First-principles data

[r²SCAN] LaMgAg2 (space group P63/mmc): elastic constant C11 = 90.2 GPa, elastic constant C12 = 45.8 GPa, elastic constant C13 = 46.7 GPa, elastic constant C33 = 83.0 GPa, elastic constant C44 = 24.8 GPa